Task: estimate the DFT (r2SCAN) result for radium scandium osmium oxide (Ra2ScOsO6) in Fm-3m.
Answer: mean Bader effective charge Q_B of Ra 1.62 e, mean Bader effective charge Q_B of Sc 2.08 e, mean Bader effective charge Q_B of Os 2.28 e and mean Bader effective charge Q_B of O -1.27 e